β-Si3N4(0001) with 6.0 NH2 and 6.0 NH per nm², reaction N-H* + BMe3 → N-BMe2* + CH4 (first ligand exchange), 1.50 nm² cell | r2SCAN+rVV10 | E_HOMO (slab, vs. vacuum, before reaction): -4.24 eV | vacuum-referenced LUMO level of the slab prior to the reaction: -0.54 eV | transition-state shift in the cell's outward dipole with respect to the surface before the reaction step: -0.30 e Å
AlN (0001̄) surface, H-covered, reaction InCH3(g) + H* → InH(CH3)* (insertion in a surface bond) at a surface N atom, H on three top atoms in four, 1.00 nm² cell | r2SCAN+rVV10 (remark: its k-points omit Γ, so the gap may be too wide) | E_HOMO (slab, vs. vacuum, before reaction): -4.28 eV | vacuum-referenced LUMO level of the slab prior to the reaction: -0.69 eV
α-quartz SiO₂(0001) surface with 9.7 F atoms/nm², etch step (*O)SiF3 + *Si-F → *O-*Si + SiF4(g) (SiF4 leaving, with a neighbour's F; once the site has reacted with 1 HF), 1.44 nm² cell | r2SCAN+rVV10 (remark: one edge is a state of the slab's back) | HOMO level of the slab before the etch step (E_vac = 0): -9.24 eV | E_LUMO − E_vac of the slab before reaction: -2.67 eV | highest occupied eigenvalue of the reacted slab, referenced to the vacuum level, with no gas-phase products present: -9.01 eV
single-layer hexagonal BN, reaction H2O → OH* + H* (dissociative adsorption), 1.35 nm² cell | r2SCAN+rVV10 | E_HOMO (slab, vs. vacuum, before reaction): -6.42 eV | vacuum-referenced LUMO level of the slab prior to the reaction: -0.83 eV | transition-state shift in the cell's outward dipole with respect to the surface before the reaction step: 0.05 e Å
Si(100)-(2×1), with one Br on each dimer atom, etch step (*Si)SiBr3 + Cl2(g) → *SiCl + SiBr3Cl(g) (Cl2 breaking the last Si-Si back bond; once the site has reacted with 2 Br2), 1.18 nm² cell | r2SCAN+rVV10 (remark: includes the strain of a crowded layer; its k-points omit Γ, so the gap may be too wide) | HOMO level of the slab before the etch step (E_vac = 0): -6.15 eV | E_LUMO − E_vac of the slab before reaction: -4.56 eV
Ge(111) surface with each topmost Ge atom bonded to one H atom, etch step (*Ge)SiBr3 + H2O(g) → *GeH + SiBr3(OH)(g) (H2O breaking the last Si-Ge back bond), 1.25 nm² cell | r2SCAN+rVV10 (remark: its k-points omit Γ, so the gap may be too wide) | HOMO level of the slab before the etch step (E_vac = 0): -4.95 eV | E_LUMO − E_vac of the slab before reaction: -3.46 eV | highest occupied eigenvalue of the reacted slab, referenced to the vacuum level, with no gas-phase products present: -4.69 eV
4H-SiC(0001) with a monolayer of H (one on each outermost Si atom), etch step (*C)3Si• + C2F6(g) → (*C)3SiF + CF3(CF2)(g) (the dangling bond taking F from C2F6), 0.98 nm² cell | r2SCAN+rVV10 (remark: on the hexagonally stacked one of this polytype's two terraces) | highest occupied eigenvalue of the reacted slab, referenced to the vacuum level, with no gas-phase products present: -6.31 eV | position of the slab's lowest empty electronic level after the step and loss of any gaseous product (vacuum level set to zero): -3.49 eV | outward surface dipole change per cell from before to after the step, with any gas-phase product removed: -0.10 e Å
bare monoclinic HfO2(-111), reaction InMe2* → InMe* + Me* (further dissociation; following InMe3 → InMe2* + Me*; the grafted In is bonded to two O of the surface), 1.31 nm² cell | r2SCAN+rVV10 | E_HOMO (slab, vs. vacuum, before reaction): -5.53 eV | vacuum-referenced LUMO level of the slab prior to the reaction: -2.23 eV | transition-state shift in the cell's outward dipole with respect to the surface before the reaction step: 0.35 e Å